Task: estimate the rVV10 result for Sn3PtS3Se5 (P3m1, #156).
Answer: calculated energy separation between the highest filled and lowest empty states 0.000 eV